DFT results

Q: What does r²SCAN+rVV10 give for the reaction Si-C + H2O → Si-OH + H-C of one molecule with one Si-C bond in a-SiCN:H with 39 at.% H (modeled as Si36N22C28H54) (at one 1.85 Å bond picked as typical, with the attacked Si bonded to 1 H, 1 N and 2 C, and the leaving C to 1 H and 3 Si at angles of 106°, 110° and 116° to the bond, with the molecule beside it, before it reacts) (remark: the glass is a bond-switching model)?
A: The Bader charge on the attacked Si atom is 2.83 e, the q_Bader(leaving C) is -2.11 e, the Bader charge on the O atom of the molecule is -1.26 e and the Bader charge on the transferred H atom is 0.61 e.

Task: estimate the r²SCAN+rVV10 result for the reaction Si-O + NH3 → Si-NH2 + H-O of one molecule with one Si-O bond in amorphous SiO2 with one OH group to six Si (modelled as Si36O75H6) (at one 1.61 Å bond picked as typical, with the attacked Si bonded to 4 O, and the leaving O to 2 Si at an angle of 156° to the bond, in the product) (remark: the glass is a bond-switching model).
Answer: Bader charge on the attacked Si atom 3.23 e, q_Bader(leaving O) -1.48 e, Bader charge on the N atom of the molecule -1.65 e and Bader charge on the transferred H atom 0.65 e

Task: estimate the r²SCAN+rVV10 result for the reaction Si-Si + HCl → Si-Cl + H-Si of one molecule with one Si-Si bond in hydrogenated amorphous SiC with 42 atomic percent hydrogen (simulated as Si40C44H60) (at one 2.4 Å bond picked as typical, with the attacked Si bonded to 1 H, 1 C and 2 Si, and the leaving Si to 3 C and 1 Si at angles of 89°, 111° and 119° to the bond, at the transition state) (remark: the glass is a bond-switching model; other bonds change too; the highest of 2 saddles).
Answer: Bader charge on the attacked Si atom 1.89 e, q_Bader(leaving Si) 2.68 e, Bader charge on the Cl atom of the molecule -0.68 e and Bader charge on the transferred H atom -0.72 e

Task: estimate the r²SCAN+rVV10 result for the reaction Si-O + HBr → Si-Br + H-O of one molecule with one Si-O bond in PSG with a cation fraction P/(P + Si) of 1/9 (model Si32P4O74) (before gas exposure, at one 1.63 Å bond chosen for a low TS, where the attacked Si is 4-fold coordinated by O and the leaving O is 2-fold coordinated by Si with a bond angle of 126°) (remark: the glass is a bond-switching model).
Answer: Bader charge on the attacked Si atom 3.27 e and q_Bader(leaving O) -1.62 e

Q: What does r²SCAN+rVV10 give for the reaction Si-O + HF → Si-F + H-O of one molecule with one Si-O bond in densified a-SiO2 (unreacted molecule beside one Si–O bond (1.65 Å, chosen for a low saddle-point energy), Si under attack 4-fold coordinated by O, leaving O 2-fold by Si at 124° to the bond) (remark: the glass is a bond-switching model)?
A: The Bader charge on the attacked Si atom is 3.27 e, the q_Bader(leaving O) is -1.62 e, the Bader charge on the F atom of the molecule is -0.81 e and the Bader charge on the transferred H atom is 0.74 e.

Task: estimate the r²SCAN+rVV10 result for the reaction Si-O + HCl → Si-Cl + H-O of one molecule with one Si-O bond in hydrogen-free a-SiOC containing 9 at.% carbon (Si42C10O64 cell) (transition structure for scission of a representative 1.63 Å bond in a 134° Si–O–Si bridge, target Si bound to 4 O, departing O to 2 Si) (remark: the glass is a bond-switching model; the attacked bond doesn't fully break).
Answer: Bader charge on the attacked Si atom 3.21 e, q_Bader(leaving O) -1.57 e, Bader charge on the Cl atom of the molecule -0.74 e and Bader charge on the transferred H atom 0.70 e

Q: What does r²SCAN+rVV10 give for the reaction Si-H + H2O → Si-OH + H2 of one molecule with one Si-H bond in Si44N62H26 model of a-SiN:H with 20% hydrogen content (at one 1.48 Å bond picked for a low product, with the attacked Si bonded to 1 H and 3 N, and the leaving H to 1 Si, in the product) (remark: the glass is a bond-switching model)?
A: The Bader charge on the attacked Si atom is 3.14 e and the Bader charge on the O atom of the molecule is -1.49 e.

Q: What does r²SCAN+rVV10 give for the reaction Si-O + H2 → Si-H + H-O of one molecule with one Si-O bond in Si30C10O55H30 supercell representing OSG (SiCOH) with 1 terminal methyl per 3 Si (transition structure for scission of a representative 1.61 Å bond in a 132° Si–O–Si bridge, target Si bound to 4 O, departing O to 2 Si) (remark: the glass is a bond-switching model)?
A: The Bader charge on the attacked Si atom is 3.22 e, the q_Bader(leaving O) is -1.54 e, the atoms-in-molecules (AIM) net charge of the molecule's attacking hydrogen is -0.60 e and the Bader charge on the transferred H atom is 0.57 e.

Task: estimate the r²SCAN+rVV10 result for the reaction Si-O + H2O → Si-OH + H-O of one molecule with one Si-O bond in CaMgSi2O6 with an amorphous structure (before gas exposure, at one 1.7 Å bond chosen for a low TS, where the attacked Si is 5-fold coordinated by O and the leaving O is 2-fold coordinated by Si with a bond angle of 126°) (remark: a learned potential made the glass).
Answer: Bader charge on the attacked Si atom 3.25 e and q_Bader(leaving O) -1.63 e

Task: estimate the r²SCAN+rVV10 result for the reaction Si-O + HBr → Si-Br + H-O of one molecule with one Si-O bond in organosilicate glass (SiCOH) with 25% of its bridges as Si-CH2-Si (Si32C16O48H32 model) (at one 1.62 Å bond picked for a low product, with the attacked Si bonded to 4 O, and the leaving O to 2 Si at an angle of 131° to the bond, at the transition state) (remark: the glass is a bond-switching model; the highest of 2 saddles).
Answer: Bader charge on the attacked Si atom 3.17 e, q_Bader(leaving O) -1.55 e, Bader charge on the Br atom of the molecule -0.69 e and Bader charge on the transferred H atom 0.68 e

Task: estimate the r²SCAN+rVV10 result for the reaction Si-C + HF → Si-F + H-C of one molecule with one Si-C bond in amorphous SiOCN containing 11 atomic percent hydrogen (modeled as Si40O40N18C10H14) (at one 1.84 Å bond picked for a low transition state, with the attacked Si bonded to 2 O, 1 N and 1 C, and the leaving C to 4 Si at angles of 96°, 103° and 119° to the bond, in the product) (remark: the glass is a bond-switching model).
Answer: Bader charge on the attacked Si atom 3.22 e, q_Bader(leaving C) -2.15 e, Bader charge on the F atom of the molecule -0.86 e and Bader charge on the transferred H atom 0.03 e

Task: estimate the r²SCAN+rVV10 result for the reaction Si-O + H2O → Si-OH + H-O of one molecule with one Si-O bond in amorphous Y2Si2O7 (at one 1.57 Å bond picked for a low transition state, with the attacked Si bonded to 4 O, and the leaving O to 1 Si and 1 Y at an angle of 139° to the bond, in the product) (remark: a learned potential made the glass; other bonds change too; the attacked bond doesn't fully break).
Answer: Bader charge on the attacked Si atom 3.24 e, q_Bader(leaving O) -1.50 e, Bader charge on the O atom of the molecule -1.48 e and Bader charge on the transferred H atom 0.66 e